Simulation summary

Compound	Symmetry	Case	Method	Remark	Result
Y3Si6N11	P4bm	+0.5% biaxial strain in the (001) plane	PBEsol	-	strain energy per atom 0.613 meV atom⁻¹; average in-plane normal stress (+ tensile, − compressive) 1.806 GPa
Cd₂STe	P3m1	(0001) biaxial strain, ε = +1%	PET-OMat-S (machine-learned potential)	-	strain energy per atom 1.344 meV atom⁻¹; average in-plane normal stress (+ tensile, − compressive) 0.690 GPa
SiO2	P6222	+1% uniaxial strain along [0001]	non-SCC DFTB (tight binding)	-	strain energy per atom 0.399 meV atom⁻¹; σ (uniaxial, tension positive) 0.995 GPa
PdNi3Si4	Pm	+1.5% biaxial strain in the (001) plane	PET-OMat-S (machine-learned potential)	-	strain energy per atom 3.947 meV atom⁻¹; average in-plane normal stress (+ tensile, − compressive) 3.221 GPa
Rb₃TiF₇	P4/mbm	(001) biaxial strain, ε = -0.5%	PBE	-	strain energy per atom 0.268 meV atom⁻¹; average in-plane normal stress (+ tensile, − compressive) -0.166 GPa
Sc₅In₃N₈	Pmm2	uniaxial [010] strain of +2.4%, laterally clamped	PBE	-	strain energy per atom 5.638 meV atom⁻¹; σ (uniaxial, tension positive) 6.195 GPa
InBN₂	Cm	uniaxial strain ε = +2% along [010]	LDA	-	strain energy per atom 6.632 meV atom⁻¹; σ (uniaxial, tension positive) 9.512 GPa
LaAgO₂	P6̄m2	(0001) biaxial strain, ε = -3%	r2SCAN	doubtful: it includes the strain energy of another functional's geometry	strain energy per atom 10.14 meV atom⁻¹
WMo₃N₄	P3m1	(0001) biaxial strain, ε = +1.6%	PET-OMat-S (machine-learned potential)	-	strain energy per atom 11.16 meV atom⁻¹; average in-plane normal stress (+ tensile, − compressive) 10.66 GPa
sinoite (Si₂N₂O)	-	uniaxial strain ε = +2% along [100]	PET-MAD-S 1.6 (machine-learned potential)	-	strain energy per atom 4.169 meV atom⁻¹; σ (uniaxial, tension positive) 5.669 GPa
MgGeN2	P3m1	+1.6% uniaxial strain along [0001]	PET-OMat-S (machine-learned potential)	-	strain energy per atom 2.528 meV atom⁻¹; σ (uniaxial, tension positive) 3.941 GPa
NaCl-type BaSe	-	(001) plane strained biaxially by +1.5%, remaining dimensions unchanged	PBEsol	-	strain energy per atom 4.919 meV atom⁻¹; average in-plane normal stress (+ tensile, − compressive) 1.436 GPa
Ga₆PAs₅	P3m1	(101̄0) plane strained biaxially by +2.4%, remaining dimensions unchanged	PBEsol	-	strain energy per atom 12.74 meV atom⁻¹; average in-plane normal stress (+ tensile, − compressive) 3.795 GPa
4H-Ag	-	(0001) plane strained biaxially by +2.4%, remaining dimensions unchanged	EAM (force field)	-	strain energy per atom 13.63 meV atom⁻¹; average in-plane normal stress (+ tensile, − compressive) 5.014 GPa
ScInN2	C2/m	+1% biaxial strain in the (001) plane	PBEsol	-	strain energy per atom 2.849 meV atom⁻¹; average in-plane normal stress (+ tensile, − compressive) 3.994 GPa
NbNi₉Ga₂	P4/mmm	(001) biaxial strain, ε = -2%	PET-OMat-S (machine-learned potential)	-	strain energy per atom 7.953 meV atom⁻¹; average in-plane normal stress (+ tensile, − compressive) -5.619 GPa
RbKAs₂F₁₂	P1̄	(001) plane strained biaxially by +1.6%, remaining dimensions unchanged	MACE-MPA-0 (machine-learned potential)	-	strain energy per atom 0.730 meV atom⁻¹; average in-plane normal stress (+ tensile, − compressive) 0.437 GPa
W₂MoO₉	Cmmm	(010) biaxial strain, ε = -1.5%	PET-OMat-S (machine-learned potential)	-	strain energy per atom 9.996 meV atom⁻¹; average in-plane normal stress (+ tensile, − compressive) -7.112 GPa
KPd₂O₃	R3̄m	(0001) biaxial strain, ε = +0.5%	PET-OMat-S (machine-learned potential)	-	strain energy per atom 0.413 meV atom⁻¹; average in-plane normal stress (+ tensile, − compressive) 0.757 GPa
Ge₃Si₇	Imm2	(001) biaxial strain, ε = -1.6%	PET-MAD-S 1.6 (machine-learned potential)	-	strain energy per atom 4.850 meV atom⁻¹; average in-plane normal stress (+ tensile, − compressive) -2.373 GPa
GaSe	-	sheet, +1.5% biaxial strain in its plane	PBEsol+D3	-	strain energy per atom 3.567 meV atom⁻¹; mean normal membrane stress (tension positive) 1.360 N/m
β-tin-type InSb	I-4m2	+0.5% biaxial strain in the (001) plane	PET-OMAD-S (machine-learned potential)	-	strain energy per atom 0.418 meV atom⁻¹; average in-plane normal stress (+ tensile, − compressive) 0.495 GPa
CdSnO₃	C2/m	uniaxial [010] strain of +2.4%, laterally clamped	r2SCAN	-	strain energy per atom 5.119 meV atom⁻¹; σ (uniaxial, tension positive) 5.230 GPa
MnCo₂Ni	Pmma	uniaxial strain ε = +2% along [010]	MEAM (force field)	-	strain energy per atom 2.190 meV atom⁻¹; σ (uniaxial, tension positive) 3.175 GPa
PbTe	P6₃/mmc	(0001) plane strained biaxially by -4.5%, remaining dimensions unchanged	CHGNet 0.3.0 (machine-learned potential)	-	strain energy per atom 35.36 meV atom⁻¹; average in-plane normal stress (+ tensile, − compressive) -3.910 GPa
NaHSO4	P21/c	+3.6% shear strain between [100] and [010]	MACE-MPA-0+D3(BJ) (machine-learned potential)	-	strain energy per atom 1.104 meV atom⁻¹; shearing stress 0.819 GPa
MgSiAs₂O₈	Amm2	uniaxial [010] strain of +2%, laterally clamped	PET-MAD-S 1.6 (machine-learned potential)	-	strain energy per atom 3.956 meV atom⁻¹; σ (uniaxial, tension positive) 5.556 GPa
Cu₃TeS₃Cl	R3m	(0001) plane strained biaxially by +1.6%, remaining dimensions unchanged	SevenNet-0 (machine-learned potential)	-	strain energy per atom 1.575 meV atom⁻¹; average in-plane normal stress (+ tensile, − compressive) 0.891 GPa
Ba₃Ga₃Si₂NbO₁₄	P321	under +3.6% shear between [11̄00] and [0001]	PBEsol	-	strain energy per atom 3.142 meV atom⁻¹; shearing stress 1.953 GPa
GeC	-	sheet, +1.6% uniaxial strain along a shortest lattice vector	MS2	-	strain energy per atom 5.155 meV atom⁻¹; 2D uniaxial stress σ (positive in tension) 2.314 N/m
Zn2CdO3	Cmc21	+2% biaxial strain in the (001) plane	PBE	-	strain energy per atom 5.493 meV atom⁻¹; average in-plane normal stress (+ tensile, − compressive) 3.147 GPa
SnGeSi2O8	Imm2	-2% biaxial strain in the (010) plane	PBEsol	doubtful	strain energy per atom 17.34 meV atom⁻¹